Simulation summary

formula & space group & system & method & remark & γ$_{surf}$ [J/m^2] \\
\hline
zinc-blende lithium chloride (110) surface & - & 15.4-Å-thick slab & hybrid DFT (HSE06) & - & 0.22 \\
Sc$_{3}$SbSe$_{2}$ (010) surface & C2/c & 5.9-Å-thick slab & DFT-PBEsol & - & 0.97 \\
NbCoGe & Pnma & (100) surface, 9.4 Å film & DFT (LDA) & doubtful: it includes the strain energy of another functional's geometry & 3.00 \\
CuAlSe2 & P42/m & (101) surface, 12.5 Å film & hybrid DFT (HSE06) & - & 0.35 \\
LaNiSi2 & R-3m & (11-20) surface, 5.9 Å film & DFT-PBEsol & - & 1.40 \\
Ga$_{2}$AlB$_{2}$As$_{5}$ (11$\bar{2}$0) surface & R3m & 5.6-Å-thick slab & DFT (LDA) & doubtful: it includes the strain energy of another functional's geometry & 0.76 \\
Hf2CBi & P63/mmc & (11-20) surface, 3.4 Å film & DFT (r2SCAN) & - & 1.26 \\
intermetallic AuZn$_{5}$ (001) surface & P2$_{1}$/m & 11.3-Å-thick slab & DFT-PBEsol & - & 1.01 \\
intermetallic CuAl$_{5}$ (101) surface & P4/mmm & 13.6-Å-thick slab & EAM (force field) & - & 1.18 \\
calcium magnesium antimonide (CaMgSb) & I4/mmm & (100) surface plane, 8.8-Å-thick slab & HISS & doubtful: it includes the strain energy of another functional's geometry & 0.82 \\
intermetallic Ta$_{2}$Nb$_{2}$Ru (110) surface & I4/mmm & 4.5-Å-thick slab & SevenNet-l3i5 (machine-learned potential) & - & 1.94 \\
yttrium scandium nitride (YScN$_{2}$) & I4$_{1}$/amd & (001) surface plane, 13.9-Å-thick slab & DFT (r2SCAN) & - & 1.17 \\
yttrium silver silicide (YAgSi) & Pnma & (010) surface plane, 8.3-Å-thick slab & DFT-PBEsol & - & 1.63 \\
L12 Fe3Pt & Pm-3m & (311) surface, 4.4 Å film & hybrid DFT (HSE06) & doubtful: it includes the strain energy of another functional's geometry & 1.93 \\
cesium thallium copper chloride (CsTlCu$_{2}$Cl$_{4}$) & I222 & (100) surface plane, 7.4-Å-thick slab & DFT-PBEsol & - & 0.08 \\
intermetallic Ca$_{6}$IrAg$_{5}$ (100) surface & Cmmm & 7.6-Å-thick slab & r2SCAN+D3(BJ)-ATM & - & 0.80 \\
lanthanum tin oxide (La$_{6}$Sn$_{3}$O$_{2}$) & I4/mmm & (101) surface plane, 4.8-Å-thick slab & DFT (r2SCAN) & - & 0.77 \\
lithium lutetium nickel germanide (LiLuNiGe) & F$\bar{4}$3m & (110) surface plane, 4.3-Å-thick slab & DFT (r2SCAN) & - & 1.10 \\
niobium germanide (Nb$_{3}$Ge$_{2}$) & P4/mbm & (100) surface plane, 6.8-Å-thick slab & HSE03 & doubtful: it includes the strain energy of another functional's geometry & 2.39 \\
lanthanum tantalum germanide (LaTaGe) & P4/nmm & (100) surface plane, 10.1-Å-thick slab & MACE-MPA-0 (machine-learned potential) & - & 1.33 \\
La2ZnSi & P21/m & (010) surface, 8.2 Å film & hybrid DFT (HSE06) & doubtful: it includes the strain energy of another functional's geometry & 0.98 \\
Ba3Y2O6 & I4/mmm & (101) surface, 12.8 Å film & DFT (LDA) & doubtful: it includes the strain energy of another functional's geometry & 0.82 \\
strontium ruthenium hydride (Sr$_{2}$RuH$_{6}$) & Fm$\bar{3}$m & (110) surface plane, 10.6-Å-thick slab & DFT (r2SCAN) & - & 0.79 \\
BaSi & Pnma & (010) surface, 8.1 Å film & SevenNet-0 (machine-learned potential) & - & 0.31 \\
barium silver bismuth telluride (BaAgBiTe$_{3}$) & P2$_{1}$/m & (010) surface plane, 6.8-Å-thick slab & PET-OMat-S+D3(BJ) (machine-learned potential) & - & 0.60 \\
MgCdSSe (100) surface & Pmn2$_{1}$ & 6.2-Å-thick slab & DFT-PBEsol & - & 0.46 \\
intermetallic Zr$_{2}$Ni$_{3}$Sn$_{2}$ (11$\bar{2}$0) surface & R3m & 8.7-Å-thick slab & DFT (r2SCAN) & - & 1.69 \\
intermetallic TaWMo (110) surface & I4mm & 13.5-Å-thick slab & hybrid DFT (HSE06) & doubtful: it includes the strain energy of another functional's geometry & 3.36 \\
VIr3 & P63/mmc & (0001) surface, 4.3 Å film & MACE-MPA-0 (machine-learned potential) & - & 2.55 \\
intermetallic VRuGa (110) surface & I4mm & 10.6-Å-thick slab & DFT (LDA) & doubtful: it includes the strain energy of another functional's geometry & 2.11 \\
scandium indium oxide (ScInO) & R$\bar{3}$m & (10$\bar{1}$1) surface plane, 11.8-Å-thick slab & hybrid DFT (HSE06) & doubtful: it includes the strain energy of another functional's geometry & 0.77 \\
CaCrO3 & Pnma & (001) surface, 7.8 Å film & DFT-PBEsol & not the ground state & 1.11 \\